First-principles data

formula & space group & case & method & remark & S at carrier concentration 1e+18 cm⁻³ and T = 300 K [uV/K] & S at carrier concentration 1e+19 cm⁻³ and T = 300 K [uV/K] & S at carrier concentration 1e+20 cm⁻³ and T = 300 K [uV/K] & S at carrier concentration 1e+21 cm⁻³ and T = 300 K [uV/K] \\
\hline
Ba2CaB6O12 & R-3c & holes & HSE06+SOC & - & 720 & 522 & 323 & 121 \\
BiTeSe3 & P21/m & electrons & HSE06+SOC & - & -1 & -1 & -1 & -4 \\
stannite Cu$_2$HgSnS$_4$ & - & free holes & HSE06+SOC & - & 498 & 309 & 168 & 59 \\
SrSc2O4 & Fd-3m & electrons & r2SCAN+SOC & - & -543 & -346 & -163 & -46 \\
PbS & Pnma, #62 & free holes & r2SCAN+SOC & The undoped crystal's own electrons and holes change the coefficient by 10 μV/K or more up to 10¹⁸ per cm³ at 900 K, and the second set's often at heavier doping and lower temperature too. Those values hang on the gap, and on giving electrons and holes the same relaxation time. r2SCAN usually makes a gap too narrow. HSE06 gives these bands a gap of 1.31 eV & 455 & 264 & 118 & 57 \\
CdZn$_3$Se$_4$ & P$\bar{4}$3m, #215 & free holes & HSE06+SOC & - & 508 & 312 & 138 & 44 \\
SrRh$_2$(SeO$_3$)$_4$ & P2/m, #10 & free holes & r2SCAN+SOC & - & 693 & 495 & 299 & 109 \\
Al$_2$(CN$_2$)$_3$ & R$\bar{3}$c, #167 & conduction-band electrons & r2SCAN+SOC & - & -496 & -301 & -126 & -36 \\
PdIn$_6$Ga$_2$O$_8$ & Fm$\bar{3}$m, #225 & free holes & HSE06+SOC & The holes are so heavy that they may hop rather than move in bands, which the calculation assumes & 852 & 654 & 456 & 259 \\
CaAl$_2$Ge$_2$ & P$\bar{3}$m1, #164 & free holes & HSE06+SOC & - & -64 & -57 & 41 & 25 \\
Lu$_2$Ta$_2$O$_7$ & Fd$\bar{3}$m, #227 & conduction-band electrons & r2SCAN+SOC & The undoped crystal's own electrons and holes change the coefficient by 10 μV/K or more up to 10²¹ per cm³ at 300 K, up to 10²¹ at 600 K and up to 10²¹ at 900 K, and the second set's often at heavier doping and lower temperature too. Those values, of which some even have their sign reversed, hang on the overlap, and on giving electrons and holes the same relaxation time. r2SCAN can close a real gap. HSE06 gives these bands no gap & 23 & 23 & 20 & -40 \\
RhSi$_3$P$_3$ & P2$_1$, #4 & conduction-band electrons & r2SCAN+SOC & - & -577 & -380 & -195 & -60 \\